Computed values

- LuVO<sub>4</sub>(100)/t-HfO<sub>2</sub>(101) heterointerface: r²SCAN+rVV10 with HSE06 band edges E<sub>v</sub>(LuVO<sub>4</sub>) - E<sub>v</sub>(HfO<sub>2</sub>) 0.25 eV, E<sub>c</sub>(LuVO<sub>4</sub>) - E<sub>c</sub>(HfO<sub>2</sub>) -1.63 eV
- ScPt3 on BP(001): r²SCAN with HSE06 band edges (remark: this method failed its lab check) Schottky barrier to the conduction band 1.04 eV, Schottky barrier to the valence band 0.90 eV
- La0.5Y0.5Ga0.25Sc0.75O3/KTa0.5Nb0.5O3 on YScO3(001): a dielectric-dependent hybrid+SOC (remark: this method failed a lab check: barrier for electrons) E<sub>c</sub>(KTa<sub>0.5</sub>Nb<sub>0.5</sub>O<sub>3</sub>) - E<sub>c</sub>(La<sub>0.5</sub>Y<sub>0.5</sub>Ga<sub>0.25</sub>Sc<sub>0.75</sub>O<sub>3</sub>) -3.168 eV
- interface between crystalline V<sub>3</sub>ZrN<sub>4</sub> and amorphous Al<sub>2</sub>O<sub>3</sub>: r²SCAN with HSE06 band edges (remark: a learned potential made the glass; doubtful) Schottky barrier to the valence band 4.881 eV